At the r2SCAN meta-GGA level, Au2 Ni1 Zn1 [I-4m2, #119] shows a ΔEf of -0.09 eV per atom.
According to rSCAN, Zn4SeTe3 [R3m] (remark: doubtful: it includes the strain energy of another functional's geometry) has a ΔEf of -0.61 eV per atom.
At the HSE06 hybrid DFT level, ordered Cd0.2Zn0.8O [I4/mmm, #139] shows a ΔEf of -1.28 eV per atom.
According to DFT (PBEsol), Cs2PdBr4 [I4/mmm] has a ΔEf of -1.34 eV per atom.
According to rev-vdW-DF2, Ge1 Hf2 N1 [P63/mmc, #194] has a ΔEf of -1.24 eV per atom.
At the r2SCAN+rVV10 level, Se6 Si1 Sn2 [R-3, #148] (remark: doubtful: it includes the strain energy of another functional's geometry) shows a ΔEf of -0.41 eV per atom.
At the HSE06 hybrid DFT level, Pd1 Zn1 Zr2 [P4/mmm, #123] (remark: doubtful: it includes the strain energy of another functional's geometry) shows a ΔEf of -0.47 eV per atom.
At the HSE06 hybrid DFT level, Ni1 Rh4 [Immm, #71] shows a ΔEf of 0.08 eV per atom.
According to PET-OMAD-S (machine-learned potential), In3Ga2N5 [I-4m2] has a ΔEf of -0.20 eV per atom.
At the r2SCAN meta-GGA level, LaY3O4F4 [I4mm] shows a ΔEf of -4.18 eV per atom.
According to optB88-vdW, Co1 Ir1 Si2 [Pmn21, #31] has a ΔEf of -0.52 eV per atom.
At the SCAN level, Cd1 N1 Sc3 [Pm-3m, #221] shows a ΔEf of -1.20 eV per atom.
At the r2SCAN meta-GGA level, Nb3 Te1 [Pm-3n, #223] shows a ΔEf of -0.23 eV per atom.
According to DFT-LDA, Ca2MgNAs [P4/mmm] has a ΔEf of -1.33 eV per atom.
At the r2SCAN+rVV10 level, F1 Mn1 S1 [P3m1, #156] (remark: not the ground state) shows a ΔEf of -1.69 eV per atom.
According to DFT (PBEsol), Fe3 Ge3 Hf1 Ru3 Ti2 [Imm2, #44] has a ΔEf of -0.57 eV per atom.